Simulation summary

PBEsol gives the band of the Si-O stretch of OH bonded to Si (the lower in wavenumber of 2 such; one mode per cell) at the reacting site after the step O-H* + O-MoOCl3* → (O)2MoOCl2* + HCl (earlier: MoOCl4 binds at O-H and loses Cl as HCl) on amorphous SiO2 surface with 4.1 OH groups per nm² (1.5 nm² surface cell) (remark: one small patch, and a learned potential made the glass; another conformer than in r2SCAN+rVV10; the product may have lower forms) an average length of the stretching bonds of 1.636 Å. r²SCAN+rVV10 gives the band of the symmetric N-H stretch of weakly hydrogen-bonded NH2 bonded to Si (one mode per cell) at the reacting site after the step N-H* + Hf(NMe2)4 → N-Hf(NMe2)3* + HNMe2 on β-Si3N4(0001) (NH2: 6.0 nm⁻², NH: 6.0 nm⁻²) (1.5 nm² surface cell) (remark: the product may have lower forms) an average length of the stretching bonds of 1.011 Å, a k∥ (Cartesian, interatomic, along the bond) of 41.9 eV/Å² and a H-bond length d(H···N) of 2.34 Å.